According to DFT-PBEsol, ZrTiNbN3 [Imm2] (ε_biax = -1.6% in the (001) plane) has a distance from titanium to the furthest atom in its first coordination sphere of 2.171 Å and an out-of-plane strain ε⊥ for the (001) orientation of 1.282 %.
At the DFT-PBE level, LiPdIn2 [Fm-3m] shows an electronic density of states near the Fermi level (within about 0.2 eV) of 0.277 states/eV per atom, a Fermi velocity averaged over the Fermi surface of 10.46 10⁵ m/s, a GH of 26.12 GPa, a Young's modulus (Voigt–Reuss–Hill average) of 69.48 GPa, an elastic constant C11 of 82.10 GPa and an elastic constant C12 of 61.10 GPa.
According to HSE06@PBE, NaBaBi [P-62m] (ε_biax = +1.5% in the (0001) plane) has a computed E_gap of 0.82 eV.
At the MACE-MPA-0 (machine-learned potential) level, CrTaS4 [Cmmm] (under uniaxial strain of -0.75% in the [010] direction) shows a mean atomic volume of 19.1 Å^3/atom.